Simulation summary

hydrogen interstitial near the interface between orthorhombic Hf0.5Zr0.5O2(100) and amorphous SiO2, 4.1 Å into the orthorhombic Hf0.5Zr0.5O2 from interface 2, bonded to 1 O at charge +1, bonded to 1 Hf + 2 Zr at charge -1; r2SCAN (remark: one site in one model; a metastable level in HSE06; the H stays a proton, with its electrons on the stack's own atoms; the same calculation in HSE06 missed its lab check); position of the 0/-1 level above the valence-band top of orthorhombic Hf0.5Zr0.5O2: 1.78 eV